Calculated properties

compound & space group & case & theory & remark & volume per atom [Å3/atom] \\
\hline
CdAlZn$_{6}$Ca$_{8}$ & Cmmm, orthorhombic & - & GGA-PBEsol & - & 24 \\
B$_{3}$Al$_{5}$As$_{3}$Sb$_{5}$ & R3m, rhombohedral & - & r2SCAN0+SOC & - & 23 \\
MoPb$_{3}$O$_{6}$ & C2/m, monoclinic & - & PET-OMAD-S (machine-learned potential) & - & 15 \\
WBaP$_{3}$ & C2/m, monoclinic & - & GGA-PBEsol & - & 25 \\
HfTiIr4Zn2 & P4/mmm & P4/mmm order with 33% unlike pairs & GGA-PBEsol & - & 15 \\
MoNb$_{2}$O$_{8}$ & Cmm2, orthorhombic & under uniaxial strain of -3.6% in the [010] direction & WC & - & 14 \\
CdSr$_{2}$SeO$_{6}$ & Fm$\bar{3}$m, cubic & - & r²SCAN & - & 13 \\
ordered PbZr$_{0.75}$Ti$_{0.25}$O$_{3}$ & P4/mmm, tetragonal & 2 GPa & PET-OMAD-S (machine-learned potential) & - & 14 \\
ordered Ba$_{2}$NBr$_{0.5}$I$_{0.5}$ & R$\bar{3}$m, rhombohedral & - & MACE-MPA-0 (machine-learned potential) & - & 31 \\
NbLu$_{2}$LiO$_{6}$ & P2$_{1}$/c, monoclinic & - & r2SCAN+D3(BJ) & - & 11 \\
Ni$_{3}$Co$_{3}$W$_{2}$ & R32, rhombohedral & +0.75% (0001) biaxial strain & GGA-PBEsol & - & 12 \\
PtMnGe & P6$_{3}$/mmc, hexagonal & - & GGA-PBEsol & - & 14 \\
Zn$_{2}$PbO$_{3}$ & Immm, orthorhombic & - & optB88-vdW & - & 13 \\
KC$_{2}$N$_{2}$I & C2/m, monoclinic & under uniaxial strain of +2% in the [010] direction & mBEEF & doubtful: differences from other cells or methods may come from unequal k-meshes, smearings or other settings & 26 \\
Ni7PtSn8 & P-3m1 & -2.25% uniaxial strain along [1-100] & CHGNet 0.3.0 (machine-learned potential) & - & 18 \\
ZnPb$_{5}$S$_{3}$Te$_{3}$ & P3m1, trigonal & - & SevenNet-l3i5 (machine-learned potential) & - & 30 \\